Computed values

## orthorhombic MnNiGe (space group Pnma)
HSE06 results
net magnetic moment μ: 1.19 μB/atom